Calculated properties

Within r2SCAN meta-GGA, Fe2Pt5Ni5 [C2/m] is found to have a lattice constant a of 11.46 Å, a lattice constant b of 3.687 Å and a lattice constant c of 8.329 Å.
Within r2SCAN meta-GGA, P substituting for N in Mn6CN2 [P-31m] (1 in 6) is found to have a lattice constant a of 4.993 Å, a lattice constant c of 4.419 Å, a mean distance from the doped site to its 6 nearest neighbours of 2.206 Å and a change in volume per atom of 5.362 %.
An In atom occupying a Ge lattice site in Zr3RuAl3Ge2 [P31m, #157] (sublattice concentration 1/6) was studied in r2SCAN meta-GGA, where its lattice constant a equals 6.711 Å, its lattice constant c equals 4.077 Å, its mean distance from the doped site to its 9 nearest neighbours equals 2.856 Å and its change in volume per atom equals 1.934 %.
Within r2SCAN meta-GGA, a Mg atom occupying a Pd lattice site in PdNiGe [P4/nmm, #129] (sublattice concentration 1/8) is found to have a lattice constant a of 3.658 Å, a lattice constant c of 6.166 Å, a mean distance from the doped site to its 13 nearest neighbours of 2.876 Å and a change in volume per atom of 1.910 %.
Within r2SCAN meta-GGA, a Zn atom occupying an In lattice site in HfAu2In [Fm-3m, #225] (sublattice concentration 1/8) is found to have a lattice constant a of 6.711 Å, a mean distance from the doped site to its 8 nearest neighbours of 2.776 Å and a change in volume per atom of -1.066 %.
HfIrRhSn [I-4m2] was studied in r2SCAN meta-GGA, where its lattice constant a equals 4.226 Å and its lattice constant c equals 7.517 Å.
Within r2SCAN meta-GGA, a S atom occupying a N lattice site (site 4 of 4) in YSc6N7 [Immm, #71] (sublattice concentration 1/14) is found to have a lattice constant a of 3.254 Å, a lattice constant b of 4.620 Å, a lattice constant c of 22.87 Å, a mean distance from the doped site to its 6 nearest neighbours of 2.459 Å and a change in volume per atom of 3.483 %.
A P atom occupying a N lattice site (site 4 of 5) in RbCN5O2 [P1, #1] (sublattice concentration 1/20) was studied in HSE06 hybrid DFT, where its lattice constant a equals 5.360 Å, its lattice constant b equals 6.868 Å, its lattice constant c equals 9.121 Å, its mean distance from the doped site to its 2 nearest neighbours equals 1.471 Å and its change in volume per atom equals 5.037 %.